Calculated properties

Compound	System	Method	Remark	ICOHP_avg,before of retained N–Al back bonds for surface N that ends up bonded to 1 added H [eV]	Mean ICOHP per intact N–Al back bond in the modified surface, surface N carrying 1 added H [eV]
AlN(0001), with OH on three in four of the top Al atoms and H2O on the rest, after adsorbing 1.0 HF per nm²	1.00 nm² cell	r2SCAN+rVV10	a rebuilt layer, which a real surface needn't reach; from a provisional projection; the polar slab has an unscreened field; the starting surface has a lower form	-5.66	-5.46